compound & symmetry & system & method & result \\
\hline
rhodium zinc germanide Rh$_{2}$ZnGe & Fm-3m, #225 & - & HSE12s & DOS within ~0.2 eV of E$_{F}$ 0.298 states/eV per atom; average Fermi velocity 5.661 10⁵ m/s \\
copper germanide Cu$_{5}$Ge & R32, #155 & Zn$_{\mathrm{Ge}}$, 1 in 4 & revTPSS & DOS within ~0.4 eV of E$_{F}$ 0.285 states/eV per atom \\